Computed values

| Compound | Space group | Case | Theory | Remark | Result |
|---|---|---|---|---|---|
| rhombohedral BaSrTl2I6 | R3, rhombohedral | - | PBEsol | - | wavenumber of the lowest-lying optical phonon at the Brillouin zone centre (negative if imaginary) 19.91 1/cm; photon energy at which the absorption coefficient reaches 10 μm⁻¹ 3.620 eV; optical reflectivity at a wavelength of 589 nm 15.49 %; RI at 589 nm 2.298; imaginary refractive index (589 nm) 0.000; RI at 193 nm 1.382 |
| monoclinic C6H9N3S2 | P21, monoclinic | - | rVV10 | - | calculated bandgap 1.69 eV |
| Co3Al2B2 | Cmmm | - | HSE06 | - | ΔHf -0.19 eV/atom |
| BaSrLa2N2O2 | R3m | R3m order with 20% unlike pairs | BEEF-vdW | doubtful: it includes the strain energy of another functional's geometry | configurational energy relative to the ordered R3m structure containing 40% unlike pairs 0.489 meV/atom |